Computed values

With harmonic transition-state theory on rev-vdW-DF2, we obtain for the reaction Rh(acac)3* → Rh(CH3C(O)CHC(CH2)O)(acac)2* + H* on Rh(211) precovered with 11.2 B per nm² (1.78 nm² cell, acac: acetylacetonate) (remark: this method missed its lab check on clean surfaces' barriers; the surface itself rearranges; may be too fast, as any rise to the separated fragments isn't counted) a log10 of the forward rate constant in s⁻¹ (200 °C) of 5.5, a log10 of the forward rate constant in s⁻¹ (300 °C) of 6.7 and a log10 of the forward rate constant in s⁻¹ (400 °C) of 7.6.

With harmonic transition-state theory on rev-vdW-DF2, we obtain for the reaction Ru(PhEt)(chd)* + O* → Ru(chd)* + cyclo[C(CH2CH3)(O)CHCHCHCHCH]* on Ru(0001) precovered with 5.0 O per nm² (1.59 nm² cell, PhEt: ethylbenzene, chd: 1,3-cyclohexadiene) (remark: this method missed its lab check on clean surfaces' barriers; only an estimate, as no saddle converged; may be too fast, as any rise to the separated fragments isn't counted) a log10 of the forward rate constant in s⁻¹ (200 °C, per site at unit coverages) of -11.3, a log10 of the forward rate constant in s⁻¹ (300 °C, per site at unit coverages) of -6.9 and a log10 of the forward rate constant in s⁻¹ (400 °C, per site at unit coverages) of -3.8.

With harmonic transition-state theory on RPBE//rev-vdW-DF2, we obtain for the decomposition of surface-bound C2H4 to surface-bound CH2CH and hydrogen adatom on Ir(100) a log10 of the forward rate constant in s⁻¹ (200 °C) of 9.2, a log10 of the forward rate constant in s⁻¹ (300 °C) of 9.8, a log10 of the forward rate constant in s⁻¹ (400 °C) of 10.2, a log10 of the backward rate constant in s⁻¹ (300 °C, per site at unit coverages) of 6.6 and a log10 of the reaction probability per collision from the gas (300 °C) of -0.1.

Calculations on the reaction Al(CH3CH(CH2)CH3)3Cl* → Al(CH3CH(CH2)CH3)2Cl* + CH3CH(CH2)CH3* on Al/Ru-terminated RuAl(110) with harmonic transition-state theory on r²SCAN+rVV10//rev-vdW-DF2 (remark: the same calculation in rev-vdW-DF2 missed its lab check on barriers; a lower path, on which other bonds change too, may exist; the slab's lower magnetic state isn't used) yield a log10 of the forward rate constant in s⁻¹ (200 °C) of 6.2, a log10 of the forward rate constant in s⁻¹ (300 °C) of 7.5, a log10 of the forward rate constant in s⁻¹ (400 °C) of 8.4 and a log10 of the backward rate constant in s⁻¹ (300 °C, per site at unit coverages) of -7.1.

With harmonic transition-state theory on r²SCAN+rVV10//rev-vdW-DF2, we obtain for the reaction SiClI2* → SiClI* + I* on Ni/Si-terminated NiSi(010) (axes b < a < c) (remark: the same calculation in rev-vdW-DF2 missed its lab check on barriers; the barrier may be too low, as DFT didn't follow the whole path) a log10 of the forward rate constant in s⁻¹ (200 °C) of 10.4, a log10 of the forward rate constant in s⁻¹ (300 °C) of 10.8, a log10 of the forward rate constant in s⁻¹ (400 °C) of 11.0 and a log10 of the backward rate constant in s⁻¹ (300 °C, per site at unit coverages) of 1.3.

Calculations on the surface reaction Ni(CH3N(CH3)CH2CHN(CH3)CH3)Cl2(ads) → NiCl2(ads) + CH3N(CH3)CH2CHN(CH3)CH3(ads) on Al-terminated NiAl(100) with harmonic transition-state theory on r²SCAN+rVV10//rev-vdW-DF2 (remark: the same calculation in rev-vdW-DF2 missed its lab check on barriers; the saddle has no imaginary mode on a rigid slab; an earlier saddle may be higher) yield a log10 of the forward rate constant in s⁻¹ (200 °C) of 10.3, a log10 of the forward rate constant in s⁻¹ (300 °C) of 10.8, a log10 of the forward rate constant in s⁻¹ (400 °C) of 11.1 and a log10 of the backward rate constant in s⁻¹ (300 °C, per site at unit coverages) of 8.2.

With harmonic transition-state theory on rev-vdW-DF2, we obtain for the reaction SiH2I2* → SiH2I* + I* on Si-terminated tetragonal MoSi2(112) precovered with 4.0 N(CH3)2 per nm² (1.24 nm² cell) (remark: this method missed its lab check on clean surfaces' barriers; the barrier may be too high, as the path starts above the reactants' lowest state; the surface itself rearranges; the layer rearranges into a higher form than its reference, and a lower one may exist; DFT didn't follow the whole path) a log10 of the forward rate constant in s⁻¹ (200 °C) of -1.7, a log10 of the forward rate constant in s⁻¹ (300 °C) of 0.8, a log10 of the forward rate constant in s⁻¹ (400 °C) of 2.6, a log10 of the backward rate constant in s⁻¹ (300 °C, per site at unit coverages) of -5.4 and a log10 of the reaction probability per collision from the gas (300 °C, if the layer doesn't block it) of -12.8.

Calculations on CH3CH2I* → C2H5* + I* on Mo(110) already carrying 2.9 × 10¹⁴ (CH3)3CN/cm² (1.75 nm² cell) with harmonic transition-state theory on RPBE//rev-vdW-DF2 (remark: the reactant is unbound in this method, so this means little) yield a log10 of the forward rate constant in s⁻¹ (200 °C) of 6.1, a log10 of the forward rate constant in s⁻¹ (300 °C) of 7.3 and a log10 of the forward rate constant in s⁻¹ (400 °C) of 8.0.

With harmonic transition-state theory on r²SCAN+rVV10//rev-vdW-DF2, we obtain for the reaction dmap* → CH3N(CH3)CH2C(CH3)O* + H* on Al-terminated Ni2Al3(10-11) (dmap: 1-dimethylamino-2-propoxide) (remark: the same calculation in rev-vdW-DF2 missed its lab check on barriers; the barrier may be too low, as DFT didn't follow the whole path) a log10 of the forward rate constant in s⁻¹ (200 °C) of -2.4, a log10 of the forward rate constant in s⁻¹ (300 °C) of 0.4, a log10 of the forward rate constant in s⁻¹ (400 °C) of 2.3 and a log10 of the backward rate constant in s⁻¹ (300 °C, per site at unit coverages) of -1.2.

With harmonic transition-state theory on r²SCAN+rVV10//rev-vdW-DF2, we obtain for the reaction cyclo[CH2CH2CH2CH2CH]* → cyclo[CH2CH2CH2CHCH]* + H* on Al-terminated D023-ZrAl3(110) (remark: the same calculation in rev-vdW-DF2 missed its lab check on barriers) a log10 of the forward rate constant in s⁻¹ (200 °C) of 3.6, a log10 of the forward rate constant in s⁻¹ (300 °C) of 5.2, a log10 of the forward rate constant in s⁻¹ (400 °C) of 6.3 and a log10 of the backward rate constant in s⁻¹ (300 °C, per site at unit coverages) of 5.0.

Calculations on the cleavage of AlClI* into AlCl* and I* on the Al/Cu-terminated (101) surface of θ-phase CuAl2 with harmonic transition-state theory on rev-vdW-DF2 (remark: this method missed its lab check on barriers) yield a log10 of the forward rate constant in s⁻¹ (200 °C) of 9.8, a log10 of the forward rate constant in s⁻¹ (300 °C) of 10.3, a log10 of the forward rate constant in s⁻¹ (400 °C) of 10.6 and a log10 of the backward rate constant in s⁻¹ (300 °C, per site at unit coverages) of 8.4.